DFT results

ordered CuIn₀.₅Ga₀.₅O₂ [#164]
functional: WC
remark: doubtful
hole mass (harmonic mean over directions): 3.250 m_e